HSE06 ΔSCF on r2SCAN+rVV10 geometries run on trimethylsilylated α-cristobalite SiO2(101) (2.4 OSiMe3/nm², 2.4 OH/nm²), C atom (bonded to 3 H and Al; one of 2 alike) of intact adsorbed AlMe2(OiPr), surface coverage 0.61 nm⁻² (remark: not checked against measurements; one of several forms of this termination) finished: C 1s CLS (reference: C bonded to 3 H and Al in AlMe2(OiPr) gas) = -2.17 eV
r2SCAN ΔSCF on r2SCAN+rVV10 geometries run on a-HfO2 functionalized with OH at 6.7 groups/nm², C atom (bonded to H, O and C) of intact adsorbed benzaldehyde, surface coverage 0.84 nm⁻² (remark: not checked against measurements; one small patch, and a learned potential made the glass; less sure, as electrons probably drifted into a level that the hole pulls down) finished: core-level C 1s binding-energy shift (relative to C bonded to H, O and C in gaseous benzaldehyde) = -1.00 eV, final-state (screening) part of the C 1s shift (relative to C bonded to H, O and C in gaseous benzaldehyde) = -1.63 eV
r2SCAN ΔSCF on r2SCAN+rVV10 geometries run on clean Mo(110), C atom (in C6H6N; bonded to H and 2 C, and to Mo of the surface; C-C 1.43 to 1.46 Å, C-surface Mo 2.25 Å; one of 2 alike) of the adsorbed product of the step aniline → NHPh* + H* (aniline dissociates at a bond to H), surface coverage 0.89 nm⁻² (remark: not checked against measurements; the product may have lower forms) finished: ΔE_B(C 1s) with Φ of the adsorbate-free surface added, referenced to the C site in gaseous PhNH2 bonded to H and 2 C at heavy-atom distances of 1.39 and 1.40 Å = -1.29 eV, initial-state part of the C 1s shift (relative to C bonded to H and 2 C in gaseous aniline, 1.39 and 1.40 Å from its heavy neighbours, after adding the adsorbate-free surface's work function) = 1.47 eV, final-state (screening) part of the C 1s shift (relative to C bonded to H and 2 C in gaseous aniline, 1.39 and 1.40 Å from its heavy neighbours, after adding the adsorbate-free surface's work function) = -2.76 eV
r2SCAN ΔSCF on r2SCAN+rVV10 geometries run on Ru(0001) slab with H adatoms in threefold fcc sites at full monolayer coverage, C atom (in CH4, which has no bond to the surface; bonded to 4 H) of reacted CH3 (turned into CH4 (with H from the slab, with no bond to the surface)), surface coverage 0.99 nm⁻² (remark: not checked against measurements; other products may be lower) finished: C 1s chemical shift from carbon bonded to 4 H in the free CH4 molecule, vacuum-referenced by adding the adsorbate-free surface's work function = -1.72 eV, initial-state (IS) shift of the C 1s core-electron binding energy from that of C attached to 4 H in gaseous CH4, corrected by adding the adsorbate-free surface's work function = 0.19 eV, screening contribution to the C 1s binding energy shift with respect to C bound to 4 H in gaseous CH4, with the work function of the adsorbate-free surface added = -1.91 eV